First-principles data

The (121) face of Si$_2$BP in I2$_1$2$_1$2$_1$, orthorhombic was studied in r2SCAN, where its surface energy γ equals 1.59 J/m^2.

Ca$_2$Sr$_2$Sb$_2$O in I4/mmm, tetragonal was studied in r2SCAN+rVV10, where its enthalpy of formation equals -1.92 eV atom⁻¹.

W$_4$Gd$_2$O$_{15}$ in P2$_1$/c, monoclinic was studied in r2SCAN+U, where its bulk modulus equals 48 GPa.

Co$_3$FeGe in R3m, rhombohedral was studied in r2SCAN, where its bulk modulus equals 183 GPa.